Calculated properties

HCOOH(ads) → HCOO(ads) + H(ads) on Rh(111) with 1.3 nm⁻² of preadsorbed hexafluoroacetylacetonate, 1.57 nm² cell, hfac: hexafluoroacetylacetonate by harmonic transition-state theory on rev-vdW-DF2 (remark: this method missed its lab check on clean surfaces' barriers) => log10(k_f/s⁻¹) at 200 °C 9.9, log10(k_f/s⁻¹) at 300 °C 10.5, log10(k_f/s⁻¹) at 400 °C 10.9, log10(k_rev/s⁻¹) at 300 °C, per site at unit coverages 5.1
amorphous In-Zn oxide (In:Zn = 5:1), O atom (bonded to 3 In and 1 Zn; 3.41 Å from the defect) at interstitial H (charge -1; as a hydroxyl; nearest metals Zn at 2.2 Å, In at 2.3 Å, In at 2.6 Å, In at 2.8 Å and In at 3.4 Å) by DFT-r2SCAN (remark: such values missed their lab check; a learned potential made the glass; it may ionize in a larger cell; metals trap two of the electrons, and in HSE06 such forms are almost never as stable as charge +1) => ¹⁷O NMR quadrupolar coupling parameter C_Q 2.32 MHz, asymmetry η_Q of the quadrupole coupling tensor 0.64
α-quartz SiO2(10-10) with 7.6 vicinal silanols per nm², F atom (in F5W; bonded to W; accepting an H bond from O; one of 5 alike) of the adsorbed product of the step O-H* + WF6 → O-WF5* + HF, coverage = 0.76/nm2 by r2SCAN ΔSCF on r2SCAN+rVV10 geometries (remark: its lab check passed, but had no case like this; the product may have lower forms) => F 1s binding energy (referenced to the vacuum level of the adsorbate-free surface, calibrated to one measured line) 692.13 eV
amorphous In-Ga-Zn oxide (In:Ga:Zn = 2:1:3), O atom (of a hydroxyl; neighbours Zn at 1.98 Å (which has 4 O), In at 2.17 Å (6 O), Zn at 2.19 Å (5 O); H at 1.013 Å; 1.01 Å from the defect) at interstitial H (charge +1; as a hydroxyl; nearest metals Zn at 2.4 Å, Zn at 2.5 Å, In at 2.5 Å, Ga at 2.7 Å and In at 2.7 Å) by HSE06 ΔSCF on r2SCAN geometries (remark: a learned potential made the glass; includes a lasting rearrangement of the glass; without the cell's charged background, about 0.2 eV higher per unit of positive charge) => XPS chemical shift ΔE_b of the O 1s level relative to its mean in the defect-free film 0.74 eV
breaking of the Y-O bond in a cluster model of Y2O3, Y(OH)F(H2O)-OY(OH)2(H2O), on reaction with OH⁻ in the aqueous phase, hydrolysis reaction, 3 additional explicit waters, etchant concentration 1 mol/L by r2SCAN-D4/SMD//B3LYP-D4 (remark: this method missed its lab check; the metal has fewer neighbors than in many solids, so may react far more easily than its film; the metal may hold too few waters; ωB97M-V's barriers on metals are below measured ones; forms with a further bridge, which can be much lower, were left out) => free energy of activation ΔG_act (25 °C, max. rise from reactants or any prior minimum) 34.5 kJ/mol, log10 of the reaction rate per bond in 1/s from the Eyring equation at 25 °C with 1 M etchant 6.7
otherwise clean AlAs(001)-c(4×4)β, reaction C(CH3)3* → H* + CH2C(CH3)2(g) (β-hydride elimination; the group's β H atom goes to a surface As atom that is two bonds from its site) at the two atoms of one dimer (As-C(CH3)3 and bare As), the dimer is the middle one of its block, 1.28 nm² cell by r2SCAN+rVV10 (remark: the saddle covers only part of the step) => ZPE contribution to the activation energy -0.23 eV
cleavage of the Si–As bond between SiH2(OH) and AsH2 by NH2O⁻ (aq), cluster model of arsenic-doped Si, extra explicit waters: 3, etchant: 1 M, mechanism: associative by r2SCAN-D4/SMD//B3LYP-D4 (remark: this method missed its lab check; the change with temperature is unreliable) => log10 of the reaction rate per bond in 1/s from the Eyring equation at 80 °C with 1 M etchant 7.6
polar orthorhombic (Pca21) HfO2 with Sc on 12.5% of the cation sites and Mo on 6.25% of the cation sites, stress-free, one quasi-random Hf26Sc4Mo2O64 cell, uniform polarization reversal with oxygen crossing the cation planes, through Pbcm by HSE06 on r2SCAN+rVV10 geometries (remark: not checked against measurements) => polarization reversal barrier 205.5 meV per formula unit